According to PBEsol, Cl substituting for O (4-fold site) in orthorhombic LaTiO3 [Pnma] (1 in 24) has a substitution energy E_sub of 4.95 eV.

According to r2SCAN, a copper-on-cobalt substitution (Cu_Co) in CoPt₃ [Pm3̄m] (on 1 of 8 sublattice sites) has a N(E) within ~0.4 eV of E_F of 0.838 states/eV per atom, a DOS spin polarization near E_F of -21.22 %, a total spin magnetic moment of the cell of 20.74 Bohr magnetons and a largest on-site spin moment of 2.286 Bohr magnetons.

According to r2SCAN, Cs₂WOBr₃Cl₂ [Fmm2] has a mixing energy relative to Cs₂WOBr₅ and Cs₂WOCl₅ in the I4mm structure of 3.605 meV/atom.

According to PBEsol, Sc₃In₃TiSe₈ [R3̄m] has a bulk elastic modulus of 41 GPa.

At the PBEsol level, a lanthanum-on-titanium substitution (La_Ti) (6-fold site) in Ti₃C₂Si [P6₃/mmc] (16.7% La substitution) shows a N(E) within ~0.4 eV of E_F of 0.270 states/eV per atom.

According to r2SCAN, Ir₆SnGe₂B₆ [Fmmm] has a ΔH_f of -0.09 eV/atom.

At the HISS level, Pd₃Au₈ (100) [C2/m] (8.6 Å thick film) (remark: doubtful: it includes the strain energy of another functional's geometry) shows a surface energy of 1.27 J/m².

At the r2SCAN+SOC level, an antimony-on-germanium substitution (Sb_Ge) in SrMgIrGe₂ [I4̄m2] (on 1 of 10 sublattice sites) shows a N(E) within ~0.4 eV of E_F of 0.499 states/eV per atom.